1. Cl/Si0.5Ge0.5(100)-(2×1) at a coverage of one Cl on each dimer atom, etch step (*Si)SiCl3 + HCl(g) → *SiH + SiCl4(g) (HCl breaking the last Si-Si back bond; once the site has reacted with 2 HCl), before its 2.38 Å bond breaks, the reacting Si has bonded neighbors Cl at 2.04, 2.04, 2.04 Å and Si at 2.38 Å, simulation cell area 1.22 nm²: r²SCAN+rVV10 (remark: includes the strain of a crowded layer; one random arrangement of the alloy) Si-Cl distance at the transition state (a bond that the reaction forms) 2.90 Å, Si-H distance at the transition state (a bond that the reaction forms) 2.01 Å, scissile Cl–H bond length in the transition structure 1.67 Å, TS bond distance of the Si–Si bond cleaved in the reaction 2.95 Å, lower bound on the magnitude of the TS imaginary frequency 842 1/cm